{"formula": "In4Ga11GeP4As12", "sg": "#44", "xc": "r2SCAN", "lattice parameter a [Å]": 8.118, "b lattice parameter [Å]": 16.26, "c-axis length [Å]": 11.51}
{"formula": "Pt5Se6Te4", "sg": "#2", "xc": "r2SCAN+rVV10", "lattice parameter a [Å]": 3.866, "b lattice parameter [Å]": 6.562, "c-axis length [Å]": 14.28}
{"formula": "Nb5As4", "sg": "#87", "case": "point defect Ti_{Nb} (12-fold site), sublattice concentration 1/15", "xc": "r2SCAN", "lattice parameter a [Å]": 9.871, "c-axis length [Å]": 3.475, "average of the 12 shortest interatomic distances from the doping site [Å]": 2.861, "relative change in volume per atom [%]": -0.209}
{"formula": "V3Co2Ga2", "sg": "#166", "case": "point defect Mo_{V} (next to 4 Co, 6 Ga and 4 V), sublattice concentration 1/12", "xc": "r2SCAN", "remark": "doubtful", "lattice parameter a [Å]": 4.149, "c-axis length [Å]": 17.90, "average of the 14 shortest interatomic distances from the doping site [Å]": 2.745, "relative change in volume per atom [%]": 1.414}
{"formula": "TiAl2", "sg": "#141", "case": "point defect Mn_{Al} (next to 6 Al and 6 Ti), 12.5% Mn-doped", "xc": "PBEsol", "lattice parameter a [Å]": 3.882, "c-axis length [Å]": 24.19, "average of the 12 shortest interatomic distances from the doping site [Å]": 2.751, "relative change in volume per atom [%]": -2.369}
{"formula": "B2 PdAl", "sg": "Pm-3m", "case": "Bi substituting for Al, 1 in 16", "xc": "r2SCAN", "lattice parameter a [Å]": 3.086, "average of the 8 shortest interatomic distances from the doping site [Å]": 2.847, "relative change in volume per atom [%]": 3.461}
{"formula": "La6AuGa", "sg": "C2/m", "xc": "r2SCAN", "lattice parameter a [Å]": 7.838, "b lattice parameter [Å]": 7.842, "c-axis length [Å]": 8.960}
{"formula": "VPd9Sn2", "sg": "#123", "case": "point defect In_{Sn}, sublattice concentration 1/4", "xc": "r2SCAN", "lattice parameter a [Å]": 3.956, "c-axis length [Å]": 11.89, "average of the 12 shortest interatomic distances from the doping site [Å]": 2.828, "relative change in volume per atom [%]": -0.109}
{"formula": "Y2In5Sn", "sg": "#55", "xc": "r2SCAN", "lattice parameter a [Å]": 6.637, "b lattice parameter [Å]": 13.07, "c-axis length [Å]": 4.596}
{"formula": "CdFe2O4", "sg": "I41/amd", "xc": "r2SCAN", "lattice parameter a [Å]": 6.120, "c-axis length [Å]": 8.823}
{"formula": "YTlSSe", "sg": "#186", "case": "point defect Te_{Se}, sublattice concentration 1/8", "xc": "r2SCAN", "lattice parameter a [Å]": 4.101, "c-axis length [Å]": 15.40, "average of the 6 shortest interatomic distances from the doping site [Å]": 3.184, "relative change in volume per atom [%]": 1.346}
{"formula": "NaH3N2C2O3", "sg": "#11", "xc": "HSE06", "lattice parameter a [Å]": 5.018, "b lattice parameter [Å]": 6.566, "c-axis length [Å]": 7.277}
{"formula": "YSc4AlN6", "sg": "#47", "case": "point defect Pb_{Sc} (site 1 of 2), sublattice concentration 1/8", "xc": "r2SCAN", "lattice parameter a [Å]": 3.189, "b lattice parameter [Å]": 4.614, "c-axis length [Å]": 9.718, "average of the 6 shortest interatomic distances from the doping site [Å]": 2.488, "relative change in volume per atom [%]": 3.165}
{"formula": "Ag2HgSnS4", "sg": "#31", "case": "substitutional vanadium on the Sn site, sublattice concentration 1/4", "xc": "r2SCAN", "lattice parameter a [Å]": 8.013, "b lattice parameter [Å]": 7.155, "c-axis length [Å]": 6.766, "average of the 4 shortest interatomic distances from the doping site [Å]": 2.230, "relative change in volume per atom [%]": -2.014}
{"formula": "Ta2Te3", "case": "point defect S_{Te} (site 2 of 3) in a sheet, sublattice concentration 1/18", "xc": "r2SCAN", "lattice parameter a [Å]": 3.494, "b lattice parameter [Å]": 20.59, "out-of-plane distance between the outermost atoms [Å]": 4.876, "average of the 3 shortest interatomic distances from the doping site [Å]": 2.451, "relative change in area per atom [%]": 0.083}
{"formula": "WCo3Ni4", "sg": "#139", "case": "point defect Mn_{Co} (next to 4 Co and 8 Ni), sublattice concentration 1/12", "xc": "r2SCAN", "lattice parameter a [Å]": 3.499, "c-axis length [Å]": 14.73, "average of the 12 shortest interatomic distances from the doping site [Å]": 2.547, "relative change in volume per atom [%]": 0.774}
{"formula": "chalcopyrite cadmium silicon arsenide", "lab value": "a = 5.884, c = 10.882 Å (chalcopyrite, 298 K)", "xc": "HSE06", "lattice parameter a [Å]": 5.916, "c-axis length [Å]": 10.95}
{"formula": "ZnCd4S2Te3", "sg": "#8", "xc": "HSE06", "lattice parameter a [Å]": 7.595, "b lattice parameter [Å]": 4.387, "c-axis length [Å]": 18.14, "density [g/cm^3]": 5.338, "mean distance to the closest neighbouring atom [Å]": 2.604, "mean nearest-neighbor distance dNN(Zn) [Å]": 2.344}
{"formula": "Nb6FeSn2", "sg": "#157", "case": "point defect Ga_{Sn}, sublattice concentration 1/6", "xc": "r2SCAN", "lattice parameter a [Å]": 7.400, "c-axis length [Å]": 3.403, "average of the 9 shortest interatomic distances from the doping site [Å]": 2.773, "relative change in volume per atom [%]": -1.411}
{"formula": "Ba2AuSb", "sg": "Fm-3m", "xc": "r2SCAN", "lattice parameter a [Å]": 8.268}
{"formula": "rhombohedral perovskite BiAlO3", "case": "point defect Li_{Bi}, sublattice concentration 1/8", "xc": "r2SCAN", "lattice parameter a [Å]": 5.333, "c-axis length [Å]": 13.18, "average of the 6 shortest interatomic distances from the doping site [Å]": 2.321, "relative change in volume per atom [%]": -2.402}
{"formula": "Ba2IrO4", "sg": "#139", "case": "point defect Cd_{Ir}, sublattice concentration 1/5", "xc": "r2SCAN", "lattice parameter a [Å]": 4.063, "c-axis length [Å]": 13.36, "average of the 6 shortest interatomic distances from the doping site [Å]": 2.227, "relative change in volume per atom [%]": 2.659}
{"formula": "Sr2Pd3ZnSi4", "sg": "#21", "xc": "r2SCAN", "lattice parameter a [Å]": 6.033, "b lattice parameter [Å]": 6.038, "c-axis length [Å]": 10.18}
{"formula": "Pu3Al", "sg": "P4mm", "case": "Ga substituting for Al, 1 in 8", "xc": "PBEsol", "lattice parameter a [Å]": 4.561, "c-axis length [Å]": 3.757, "average of the 12 shortest interatomic distances from the doping site [Å]": 3.073, "relative change in volume per atom [%]": -0.025}
{"formula": "MnIr3Al2", "sg": "#164", "case": "point defect Ga_{Al}, sublattice concentration 1/12", "xc": "r2SCAN", "lattice parameter a [Å]": 4.250, "c-axis length [Å]": 5.222, "average of the 8 shortest interatomic distances from the doping site [Å]": 2.610, "relative change in volume per atom [%]": 0.164}
{"formula": "CePd2Al8", "sg": "C2/m", "xc": "PBEsol", "lattice parameter a [Å]": 11.43, "b lattice parameter [Å]": 4.403, "c-axis length [Å]": 9.029, "density [g/cm^3]": 4.949, "mean distance to the closest neighbouring atom [Å]": 2.564, "lattice parameter β (conventional cell) [°]": 122.9}
{"formula": "Hf3ZrN2", "sg": "P-3m1", "xc": "r2SCAN", "lattice parameter a [Å]": 6.477, "c-axis length [Å]": 5.191}
{"formula": "WMoSn", "sg": "#139", "case": "point defect Nb_{Mo}, sublattice concentration 1/10", "xc": "r2SCAN", "lattice parameter a [Å]": 3.203, "c-axis length [Å]": 22.00, "average of the 13 shortest interatomic distances from the doping site [Å]": 2.960, "relative change in volume per atom [%]": 0.576}
{"formula": "PdZn8", "sg": "#139", "xc": "r2SCAN", "lattice parameter a [Å]": 8.159, "c-axis length [Å]": 3.757}
{"formula": "BaAgAlH6", "sg": "#216", "xc": "PBEsol", "lattice parameter a [Å]": 7.666, "density [g/cm^3]": 4.102, "mean distance to the closest neighbouring atom [Å]": 1.929, "minimum distance between any two atoms [Å]": 1.803}
{"formula": "Mn2Ge", "sg": "#194", "case": "point defect Ag_{Mn} (11-fold site), 4.17% Ag-doped", "xc": "r2SCAN", "lattice parameter a [Å]": 4.285, "c-axis length [Å]": 5.351, "average of the 11 shortest interatomic distances from the doping site [Å]": 2.754, "relative change in volume per atom [%]": 3.257}
{"formula": "Sc5SiTe5", "sg": "#2", "case": "point defect P_{Te} (site 3 of 3), sublattice concentration 1/15", "xc": "r2SCAN", "lattice parameter a [Å]": 5.772, "b lattice parameter [Å]": 7.092, "c-axis length [Å]": 8.139, "average of the 5 shortest interatomic distances from the doping site [Å]": 2.690, "relative change in volume per atom [%]": -1.472}